We ran optB88-vdW on a neutral V_W center (next to 2 S and 4 Se) in TaW3SSe7 (Cm, monoclinic) (24-atom cell, chemical potentials of the pure elements) (remark: doubtful: it includes the strain energy of another functional's geometry) and found that its formation energy is 4.44 eV. When a neutral V_In center in ordered Sc0.5In0.25Al0.25N (P4/mmm, tetragonal) (32-atom cell, chemical potentials of the pure elements) is calculated with TM (remark: doubtful: it includes the strain energy of another functional's geometry), the formation energy is 4.08 eV. When a neutral Ti-on-Pd antisite (14-fold site) in Ti3Pd4 (R-3) (28-atom cell, Pd-rich) is calculated with GGA-PBEsol, the formation energy is 2.20 eV. When a neutral H_i center in Ba2AgZn3In4 (P-4m2, tetragonal) (30-atom cell, chemical potentials of the pure elements) is calculated with GGA-PBEsol, the formation energy is -0.13 eV. We ran PET-OMat-S (machine-learned potential) on a neutral Zn vacancy in Sr3ZnN (Pm-3m) (35-atom cell, from the pure elements) and found that its formation energy is 0.47 eV. When a neutral Ni_Al center in NiCu2Al4 (I4/mmm, tetragonal) (28-atom cell, chemical potentials of the pure elements) is calculated with OFR2 (remark: doubtful: it includes the strain energy of another functional's geometry), the formation energy is 0.33 eV. We ran HSE on a neutral V_Cu center in RhCuZn6 (Pmm2, orthorhombic) (32-atom cell, chemical potentials of the pure elements) (remark: doubtful: it includes the strain energy of another functional's geometry) and found that its formation energy is 0.64 eV. We ran PET-MAD-S 1.6 (machine-learned potential) on a neutral Ga_Pd center in MgPd2Ga (P4/mmm, tetragonal) (32-atom cell, chemical potentials of the pure elements) and found that its formation energy is 1.27 eV. We ran GGA-PBEsol on a neutral Ge vacancy (site 1 of 2) in 4H-GeC (P63mc) (32-atom cell, Ge-rich) and found that its formation energy is 6.42 eV. When a neutral V_La center in cubic Laves phase lanthanum dialuminide (24-atom cell, Al-rich growth conditions) is calculated with PET-MAD-S 1.6 (machine-learned potential), the formation energy is 0.55 eV. We ran optB88-vdW on a neutral V_Nb center in NiNbO4 (I41md, tetragonal) (36-atom cell, chemical potentials of the pure elements) (remark: doubtful: it includes the strain energy of another functional's geometry) and found that its formation energy is 14.04 eV. When a neutral V_In center (site 5 of 6) in In6GaNAs6 (Cm, monoclinic) (42-atom cell, chemical potentials of the pure elements) is calculated with MACE-MPA-0 (machine-learned potential), the formation energy is 2.09 eV. We ran r²SCAN on a neutral Nb-on-Ta antisite in TaNb4Mo5 (P4/mmm) (40-atom cell, from the pure elements) and found that its formation energy is 0.14 eV. We ran r²SCAN-L on a neutral Si vacancy (next to 4 Mo, 1 Nb and 5 Si) in NbWMo2Si8 (P4/mmm) (48-atom cell, from the pure elements) (remark: doubtful: it includes the strain energy of another functional's geometry) and found that its formation energy is 2.46 eV. We ran HSE on a neutral V_Ag center (next to 4 Ag, 5 Ba and 1 Ga) in Ba3Ag8Ga3 (P-1, triclinic) (28-atom cell, chemical potentials of the pure elements) (remark: doubtful: it includes the strain energy of another functional's geometry) and found that its formation energy is 0.34 eV. When a neutral Ta_Al center (next to 8 Al, 1 Nb, 1 Ta and 2 W) in TaNbWAl9 (Fmm2, orthorhombic) (36-atom cell, chemical potentials of the pure elements) is calculated with r²SCAN+SOC (remark: doubtful: it includes the strain energy of another functional's geometry), the formation energy is 0.70 eV. When a neutral V_Ag center (site 1 of 2) in BaAg2GeSSe3 (P1, triclinic) (32-atom cell, chemical potentials of the pure elements) is calculated with r²SCAN, the formation energy is 0.42 eV. When a neutral Zn_i center in Ca5MgZn2 (Fmmm, orthorhombic) (32-atom cell, chemical potentials of the pure elements) is calculated with HSE (remark: doubtful: it includes the strain energy of another functional's geometry), the formation energy is 0.37 eV. We ran HSE on a neutral V_P center in Ba5Al5P (P-6m2, hexagonal) (44-atom cell, chemical potentials of the pure elements) (remark: doubtful: it includes the strain energy of another functional's geometry) and found that its formation energy is 2.62 eV. We ran r²SCAN+SOC on a neutral V_S center (6-fold site) in Cs2BaSn2S4 (C2/m, monoclinic) (27-atom cell, chemical potentials of the pure elements) (remark: doubtful: it includes the strain energy of another functional's geometry) and found that its formation energy is 2.33 eV. We ran mBEEF on a neutral V_Zn center (site 2 of 4) in Mg3Zn4S7 (Cm, monoclinic) (42-atom cell, chemical potentials of the pure elements) (remark: doubtful: it includes the strain energy of another functional's geometry) and found that its formation energy is 4.86 eV. We ran r²SCAN on a neutral P-on-Ga antisite (site 2 of 4) in Ga4Al4P5As3 (Pmm2) (32-atom cell, from the pure elements) and found that its formation energy is 2.87 eV. When a neutral Sr_i center in SrMgAg5 (I-4m2, tetragonal) (28-atom cell, chemical potentials of the pure elements) is calculated with SevenNet-l3i5 (machine-learned potential), the formation energy is 4.08 eV. When a neutral V_Cd center (site 3 of 3) in Cd3Zn4Te7 (R3m, rhombohedral) (42-atom cell, chemical potentials of the pure elements) is calculated with r²SCAN, the formation energy is 2.56 eV. We ran r²SCAN+D4 on a neutral Cd-on-Au antisite in CsAuCdSe2 (C2/m) (30-atom cell, from the pure elements) (remark: doubtful: it includes the strain energy of another functional's geometry) and found that its formation energy is 0.81 eV. We ran TM on a neutral V_Hg center in Cd2HgSeTe2 (C2, monoclinic) (24-atom cell, chemical potentials of the pure elements) (remark: doubtful: it includes the strain energy of another functional's geometry) and found that its formation energy is 1.54 eV. We ran GGA-PBEsol on a neutral Ti_Zn center in zinc orthotitanate (Fd-3m, cubic) (28-atom cell, chemical potentials of the pure elements) and found that its formation energy is -1.64 eV. We ran HSE on a neutral V_Nb center in Nb6NiAu (Pm-3, cubic) (32-atom cell, chemical potentials of the pure elements) (remark: doubtful: it includes the strain energy of another functional's geometry) and found that its formation energy is 2.18 eV. When a neutral Sc_In center (site 1 of 3) in YSc2In3N6 (P4mm, tetragonal) (48-atom cell, chemical potentials of the pure elements) is calculated with HSE (remark: doubtful: it includes the strain energy of another functional's geometry), the formation energy is -4.62 eV. When a neutral Cu_Au center in Cs4AuCuAs2 (C2/m, monoclinic) (32-atom cell, chemical potentials of the pure elements) is calculated with WC (remark: doubtful: it includes the strain energy of another functional's geometry), the formation energy is 0.82 eV. We ran HSE on a neutral Ti_Sb center (next to 3 Ti and 3 Zr) in ordered Zr0.75Ti0.25Sb0.5As0.5 (P3m1, trigonal) (32-atom cell, chemical potentials of the pure elements) (remark: doubtful: it includes the strain energy of another functional's geometry) and found that its formation energy is 3.68 eV. We ran r²SCAN+D3(BJ) on a neutral Mo_Zr center in ZrNbMo (Imma, orthorhombic) (36-atom cell, chemical potentials of the pure elements) and found that its formation energy is 1.07 eV.